Simulation summary

LAK on r²SCAN geometries predicts that a Ga atom (bonded to 4 O; 3.51 Å from the defect) at an O vacancy (charge 0; the missing O was bonded to 2 In and 1 Zn; nearest metals Zn at 1.6 Å, In at 1.9 Å, In at 2.5 Å, Ga at 3.0 Å and Ga at 3.5 Å) in amorphous InGaZnO4 with a low mass density of 4.75 g cm⁻³ (remark: such values missed their lab check; a learned potential made the glass) has a ⁷¹Ga NMR quadrupolar coupling parameter C_Q of -22.0 MHz.
rev-vdW-DF2 gives Cu(dmap)2 adsorbed on Cu(111) (dmap: 1-dimethylamino-2-propoxide) (remark: this method missed its lab check on binding energies) a Gibbs free energy change on adsorption (harmonic) at 200 °C and 10 Pa of -0.86 eV, a Gibbs free energy change on adsorption (harmonic) at 300 °C and 10 Pa of -0.57 eV and a Gibbs free energy change on adsorption (harmonic) at 400 °C and 10 Pa of -0.28 eV.
PBEsol predicts that the band of the umbrella of GeH3 bonded to Ge (one mode per cell) at the reacting site after the step GeH4(g) → GeH3* + H* (at the two atoms of one dimer (bare Si and bare Ge)) on otherwise H-covered Si(001)-2×1 (2.4 nm² cell) (remark: the product may have lower forms) has a harmonic vibrational wavenumber ν̃ of 733 cm-1.
r²SCAN+rVV10 predicts that polar orthorhombic (Pca21) ZrO2 with Gd on 6.25% of the cation sites and compensating vacancies on 1.56% of the O sites ((001) film at -1% biaxial strain, one quasi-random Zr30Gd2O63 cell) has a cell volume normalized per cation site of 33.94 Å3, a mean anion polar displacement (fluorite reference) of 0.264 angstrom and a mean in-plane stress (tensile positive) of -4.5 GPa.
r²SCAN+rVV10 gives the reaction Hf(tfac)* + Htfac(g) → Hf(tfac)2* + H* (on O) (tfac = trifluoroacetylacetonate) at a top Hf atom (originally bonded to 5 O) on clean a-HfO2 (cell area 1.19 nm²) (remark: not checked against measurements; a state may be metastable; crowded by its periodic images; one patch of a glass that a learned potential made) a reaction energy of the ligand's uptake of -1.93 eV.
CCSD(T)//ωB97X-D3(BJ) predicts that the PbBr2⁻ + Br dissociation channel of electron attachment to an isolated PbBr3 molecule (remark: not checked against measurements) has a thermodynamic threshold energy at 0 K of -1.13 eV.
HSE06-D3(BJ)//r²SCAN+rVV10 with a CCSD(T) cluster correction gives the etch step (*O)2(*S)SiF + H2O(g) → (*O)2SiF(OH) + *SH (H2O breaking the Si-S back bond; S in place of one of the site's O neighbours) on single-silanol-terminated (101) surface of α-cristobalite SiO2 with a hydroxyl density of 4.9 nm⁻² (in-plane cell area of 1.63 nm²) (remark: not checked against measurements) a reactant adsorption energy (negative if bound) of -0.58 eV and an E(product) − E(separated reactants) of 0.36 eV.
r²SCAN+rVV10 predicts that polar orthorhombic (Pca21) HfO2 with Sn on 3.12% of the cation sites (stress-free, one quasi-random Hf31SnO64 cell) has a mean Bader net atomic charge on tin of 2.60 e, a mean Bader net atomic charge on hafnium of 2.73 e and a mean Bader net atomic charge on oxygen of -1.36 e.
rev-vdW-DF2 predicts that the reaction Ru(C6H6)(chd)* → Ru(cyclo[CH2CHCHCHCHCH])(C6H6)* + H* on Ru(0001) precovered with 7.5 NH per nm² (1.59 nm² cell, chd: 1,3-cyclohexadiene) (remark: this method missed its lab check on clean surfaces' barriers; any barrier to entering the layer is left out) has a transition-state energy referenced to the vapour-phase reactant of 0.04 eV.
r²SCAN with HSE06 band edges predicts that the C_i defect in ordered Hf0.5Zr0.5O2 [Cmmm] (remark: a lower state may be missing; the host's gap may be too narrow) has an ε(+4/+2) − Ev of 3.13 eV, an Ec − ε(+4/+2) of 2.17 eV, an ε(+2/0) − Ev of 3.15 eV, an Ec − ε(+2/0) of 2.15 eV, an ε(0/-2) − Ev of 3.23 eV and an Ec − ε(0/-2) of 2.07 eV.
r2SCAN gives a free-standing 2.28 nm thick (111) film of Mo [Im-3m] (25 atomic layers, 300 K, current along [10-1], by projection on atomic spheres) a layer-resolved ballistic conductance fraction (layer 13 from the top) of 4.0 %.
PBE0-D3(BJ)//ωB97X-D3(BJ) predicts that the gas-phase dissociation Cu(acac)(PF3) → Cu(PF3) + acac (acac: acetylacetonato) (remark: not checked against measurements) has a BDE at 0 K of 4.38 eV.
TASK predicts that a C vacancy near the interface of SiO2 on 4H-SiC(11-20) (0.8 Å into the 4H-SiC from interface 2, at a site bonded to 1 O + 3 Si) (remark: one site in one model; the defect moves or rebonds away from this site; includes a wider rearrangement of the stack; a charge may be bound only by the small cell; an unsure charge correction; the same calculation in HSE06 missed its lab check) has an Et − Ev (0/-3), 4H-SiC of 2.37 eV.
r²SCAN-D4//ωB97X-D3(BJ) gives the gas-phase ion-pair dissociation e⁻ + HCOCl → ClCO⁺ + H⁻ + e⁻ (remark: not checked against measurements) a thermodynamic threshold energy at 0 K of 11.52 eV.
HSE06 gives the Cr_In defect in bixbyite In2O3 (at the 24d position, 6 × O at ⟨d⟩ = 2.19 Å) (remark: this charge state isn't settled) a minimum Cr–O interatomic distance in charge state 0 of 2.03 angstrom and a Cr displacement from the ideal lattice site, charge state 0 of 0.04 angstrom.
r²SCAN+rVV10 predicts that parallel-stacked bilayer GaS switched from AbbA BccB to AbbA CaaC by interlayer sliding (stacking notation starts at the bottom, capitals mark anions) (remark: not checked against measurements) has a shear domain wall energy (Frenkel-Kontorova model) of 0.723 eV/nm, a tensile DW energy (FK model) of 1.169 eV/nm and a width of a tensile stacking boundary according to the Frenkel-Kontorova model of 7.36 nm.